Computed values

Crystal; Symmetry; System; expt.; Method; Calculated smallest direct gap [eV]
pyrite-type platinum diarsenide; -; -; -; DFT (r2SCAN); 1.111
GeSi11; C2; -; -; GW (G₀W₀@PBE); 1.167
hafnium oxide (HfO2); P42/nmc; -; HfO2 (phase not stated): smallest direct gap 5.9 eV; hybrid DFT (HSE06); 6.308
Ga3PAs2; Cm; +1.2% [001] uniaxial strain; -; GLLB-SC; 1.071